DFT results

Task: estimate the r2SCAN result for the (010) surface of EuAuIn4 (space group Cmcm) (ending in 2 In over In and, on the other side, ending in In over Eu).
Answer: mean surface energy 0.72 J/m² and mean tensile surface stress averaged over directions 0.9 N/m

Q: What does r2SCAN give for the (001) surface of LaNi4Si (space group Cmmm) (ending in LaNi2 over Ni2Si and, on the other side, ending in Ni2Si over LaNi2)?
A: The mean surface energy is 1.88 J/m² and the mean tensile surface stress averaged over directions is 2.6 N/m.

Task: estimate the r2SCAN result for the (101) surface plane of tetragonal ErFe2Si2 (space group I4/mmm) (Er-terminated, with Fe beneath and, on the other side, Fe-terminated, with Si beneath).
Answer: mean surface energy 2.03 J/m² and mean tensile surface stress averaged over directions -0.2 N/m

Q: What does r2SCAN give for the (10-10) surface plane of hexagonal Y3Ni2In3 (space group P-62m) (In-terminated, with Ni beneath and, on the other side, YIn-terminated, with In beneath)?
A: The mean surface energy is 1.22 J/m² and the mean tensile surface stress averaged over directions is 1.1 N/m.

Q: What does r2SCAN give for the (100) surface of WFe4Pt (space group F-43m) (ending in half a plane of Fe over W and, on the other side, ending in half a plane of Fe over Pt)?
A: The mean surface energy is 2.51 J/m² and the mean tensile surface stress averaged over directions is 2.8 N/m.

Task: estimate the r2SCAN result for the (11-1) surface of Nd2AlGe6 (space group C2/m) (ending in 2 Ge over Al and, on the other side, ending in 3 Ge over 2 Nd).
Answer: mean surface energy 0.85 J/m² and mean tensile surface stress averaged over directions 1.3 N/m

Q: What does r2SCAN give for the (110) surface of LuCu2O4 (space group I41/a) (ending in O over 2 Cu and, on the other side, ending in O over Lu)?
A: The mean surface energy is 1.64 J/m² and the mean tensile surface stress averaged over directions is 1.1 N/m.

Task: estimate the r2SCAN result for the (001) surface plane of orthorhombic ordered W0.75Mo0.25 (space group Immm) (terminated by 2 W, with WMo beneath and, on the other side, WMo-terminated, with 2 W beneath).
Answer: mean surface energy 3.40 J/m² and mean tensile surface stress averaged over directions 4.0 N/m

Q: What does r2SCAN give for the (100) surface plane of cubic Ni2GaO4 (space group Fd-3m) (Ga-terminated, with Ni2O4 beneath and, on the other side, Ni2O4-terminated, with Ga beneath)?
A: The mean surface energy is 1.32 J/m² and the mean tensile surface stress averaged over directions is -0.4 N/m.

Q: What does r2SCAN give for the (100) surface of WMoO6 (space group Amm2) (ending in half a plane of O over MoO2 and, on the other side, ending in half a plane of O over WO2)?
A: The mean surface energy is 0.86 J/m² and the mean tensile surface stress averaged over directions is 4.2 N/m.

Q: What does r2SCAN give for the (100) surface plane of L12 ZrRh3 (ZrRh-terminated, with 2 Rh beneath and, on the other side, terminated by 2 Rh, with ZrRh beneath)?
A: The mean surface energy is 2.50 J/m² and the mean tensile surface stress averaged over directions is 2.2 N/m.

Task: estimate the r2SCAN+rVV10 result for the (0001) surface of HgCdTeSe (space group R3m) (ending in Te over Hg and, on the other side, ending in Cd over Se).
Answer: mean surface energy 0.63 J/m² and mean tensile surface stress averaged over directions 0.0 N/m